Calculated properties

interface of AlGaSb (Al fraction 0.375) with GaSb grown on InAs0.875P0.125(001) by HSE06+SOC => conduction band offset of the second layer with respect to the first layer -0.264 eV, valence band offset of the first layer with respect to the second layer -0.164 eV, computed E_g(first layer) 1.05 eV, computed E_g(second layer) 0.627 eV
hexagonal Zr(10-11) on a tetragonal Ba2PbO4(001) substrate by r²SCAN+rVV10 => minimum distance across the interface d_min 1.92 Å, interface dipole barrier 2.07 eV
hexagonal SrAu2Zn3 (P6/mmm, no. 191) by DFT (PBEsol) => V/N 18.9 Å³ per atom
interface of Ge with SiGe (Ge fraction 0.15625) grown on Ge(001) by HSE06+SOC => conduction band offset of the second layer with respect to the first layer -0.645 eV, valence band offset of the first layer with respect to the second layer 0.440 eV, computed E_g(first layer) 0.716 eV, computed E_g(second layer) 0.510 eV